| formula | symmetry | functional | result |
|---|---|---|---|
| monoclinic TlSr<sub>2</sub>PuBr<sub>8</sub> | P2/m, No. 10 | r2SCAN+U | zz component of the Tl electric-field-gradient tensor in its principal axis system 7.36 ×10²¹ V/m²; asymmetry parameter η of the Tl EFG tensor 0.99; zz component of the Sr electric-field-gradient tensor in its principal axis system -2.27 ×10²¹ V/m²; asymmetry parameter η of the Sr EFG tensor 0.74; modulus of the strontium nuclear quadrupole coupling e²Qq/h 16.8 MHz; highest NQR transition frequency for Sr 2.67 MHz |
| triclinic SbO(SO<sub>4</sub>) | P-1, No. 2 | r2SCAN shifted to the HSE06 gap | n<sub>∞</sub> 1.93; ε<sub>∞</sub> 3.73; refractive index at 589 nm 2.03; long-wavelength Δn 0.330; double refraction for 589 nm light 0.462; Abbe no. 11 |
| orthorhombic Fe<sub>2</sub>Co<sub>3</sub>Ni | Cmmm, No. 65 | r2SCAN | enthalpy of formation -0.1 eV/atom |
| rhombohedral YbAu<sub>3</sub>Ga<sub>7</sub> | R-3c, No. 167 | r2SCAN | ε<sub>1</sub> at 633 nm -9.1; ε<sub>2</sub> at 633 nm 35 |
| Cs2MgH4 | Pnma | r2SCAN shifted to the HSE06 gap | n<sub>∞</sub> 1.67; ε<sub>∞</sub> 2.79; refractive index at 589 nm 1.71; long-wavelength Δn 0.007; double refraction for 589 nm light 0.007; Abbe no. 23 |
| Ba3Fe2Ga2Al2O12 | P21 | r2SCAN+U | Bader volume averaged over Ba sites 25.5 Å³; Bader volume averaged over Fe sites 10.0 Å³; Bader volume averaged over Ga sites 9.0 Å³; Bader volume averaged over Al sites 3.6 Å³; Bader volume averaged over O sites 17.2 Å³ |
| orthorhombic SrYAgTe<sub>3</sub> | Cmcm, No. 63 | r2SCAN+rVV10 | Bader volume averaged over Ag sites 22.1 Å³; Bader volume averaged over Sr sites 20.7 Å³; Bader volume averaged over Y sites 16.4 Å³; Bader volume averaged over Te sites 41.4 Å³ |
| tetragonal SrFeRhP<sub>2</sub> | I-4m2, No. 119 | r2SCAN | zz component of the Sr electric-field-gradient tensor in its principal axis system -2.51 ×10²¹ V/m²; asymmetry parameter η of the Sr EFG tensor 0.02; modulus of the strontium nuclear quadrupole coupling e²Qq/h 18.5 MHz; highest NQR transition frequency for Sr 3.08 MHz; zz component of the Fe electric-field-gradient tensor in its principal axis system 2.65 ×10²¹ V/m²; asymmetry parameter η of the Fe EFG tensor 0.21 |